Computed values

Calculations on Zr at the Σ5 (001) twist grain boundary in fcc Cu (most stable site, one solute atom per 0.64 nm²) with DFT (r2SCAN) yield a distance between the zirconium solute and its closest copper neighbor of 2.70 angstrom, a Bader charge of solute Zr of 1.58 e and a Voronoi volume V_V of solute Zr of 14.5 Å³.
Calculations on Zr at the Cu(111)‖3C-SiC(111) coincidence interface, SiC being Si-terminated (most energetically favourable site, 1 impurity atom per 0.72 nm², cell matching 13:9, misorientation 13.9°, strain on SiC -1.4%/-1.4%) with DFT (r2SCAN) (remark: an idealized interface, with no sites tried inside the SiC) yield a distance between the zirconium solute and its closest copper neighbor of 2.59 angstrom, a distance between the zirconium solute and its closest carbon neighbor of 2.60 angstrom, a distance between the zirconium solute and its closest silicon neighbor of 2.73 angstrom, a Bader charge of solute Zr of 1.52 e, a magnetic moment of the Zr solute (Hirshfeld) of 0.00 μ_B and a Voronoi volume V_V of solute Zr of 13.5 Å³.